{"formula": "AlB2-type ScB2", "sg": "P6/mmm", "case": "(11-20) surface, 7.8 Å film", "xc": "PBE", "remark": "doubtful: it includes the strain energy of another functional's geometry", "γ_surf [J/m²]": 2.99}
{"formula": "(110) Ge2Si2TaTi surface", "sg": "No. 22", "case": "4.2 Å thick film", "xc": "r²SCAN", "remark": "doubtful: it includes the strain energy of another functional's geometry", "γ_surf [J/m²]": 1.94}
{"formula": "(001) GeO4Ti surface", "sg": "No. 14", "case": "4.9 Å thick film", "xc": "PBEsol", "γ_surf [J/m²]": 1.05}
{"formula": "melonite (NiTe2)", "case": "(11-20)-oriented surface, 9.7 Å thick film", "xc": "r²SCAN", "remark": "doubtful: it includes the strain energy of another functional's geometry", "γ_surf [J/m²]": 0.58}
{"formula": "Hf3Zr2TiN6", "sg": "C2/m", "case": "(100) surface, 9.5 Å film", "xc": "MACE-MPA-0 (machine-learned potential)", "γ_surf [J/m²]": 2.35}
{"formula": "RuCoNiGe6 (ruthenium cobalt nickel germanide)", "sg": "No. 44", "case": "(110)-oriented surface, 6.6 Å thick film", "xc": "SevenNet-l3i5 (machine-learned potential)", "γ_surf [J/m²]": 0.78}
{"formula": "LaIn3", "sg": "Pm-3m", "case": "(111) surface, 8.1 Å film", "xc": "PBEsol", "γ_surf [J/m²]": 0.88}
{"formula": "LiC", "sg": "Immm", "case": "(010) surface, 4.8 Å film", "xc": "r²SCAN", "remark": "doubtful: it includes the strain energy of another functional's geometry", "γ_surf [J/m²]": 0.86}